CoPdNi in P3m1 by SCAN => electronic DOS in a window of about ±0.4 eV centered on the Fermi energy 0.968 states/eV per atom, electron spin polarization in an energy window around E_F -68.92 %, highest spin moment of any atom 2.042 Bohr magnetons
Zr2CN in P-3m1, 1 + 1 superlattice by optB88-vdW => electronic DOS in a window of about ±0.4 eV centered on the Fermi energy 0.335 states/eV per atom
HfZrV4 in Pmma, (2+2) SL by WC => electronic DOS in a window of about ±0.4 eV centered on the Fermi energy 1.798 states/eV per atom
Pt2GeSi in Pmc2_1 by PBE => electronic DOS in a window of about ±0.4 eV centered on the Fermi energy 0.267 states/eV per atom
Ru2ZnGe in P4/mmm by BLYP => electronic DOS in a window of about ±0.4 eV centered on the Fermi energy 1.014 states/eV per atom
HfNbVTiSi8 in Cm, (1+1) SL by LDA => electronic DOS in a window of about ±0.4 eV centered on the Fermi energy 0.457 states/eV per atom
MnP-type PdSi by r2SCAN => electronic DOS in a window of about ±0.4 eV centered on the Fermi energy 0.249 states/eV per atom
HfZrS2TeSe in Pm, (1+1) SL by PBE+D3(BJ) => electronic DOS in a window of about ±0.4 eV centered on the Fermi energy 0.154 states/eV per atom
Co2Pd2Si3Ge in Pm by WC => electronic DOS in a window of about ±0.4 eV centered on the Fermi energy 0.383 states/eV per atom
α-SnO in P4/nmm by PBE+D3(BJ) => electronic DOS in a window of about ±0.4 eV centered on the Fermi energy 0.045 states/eV per atom
Ni4Si3Ge in Pm by MS2 => electronic DOS in a window of about ±0.4 eV centered on the Fermi energy 0.284 states/eV per atom
WSiC2 in P6_3mc by r2SCAN => electronic DOS in a window of about ±0.4 eV centered on the Fermi energy 0.362 states/eV per atom
LaThZn4 in Pmma, (2+2) SL by r2SCAN+SOC => electronic DOS in a window of about ±0.4 eV centered on the Fermi energy 0.846 states/eV per atom
hcp Os by PW91 => electronic DOS in a window of about ±0.4 eV centered on the Fermi energy 0.626 states/eV per atom
Li2F in P-3m1 by SCAN => electronic DOS in a window of about ±0.4 eV centered on the Fermi energy 0.122 states/eV per atom
ZrTiSi2 in P2_1/m by PBE => electronic DOS in a window of about ±0.4 eV centered on the Fermi energy 0.387 states/eV per atom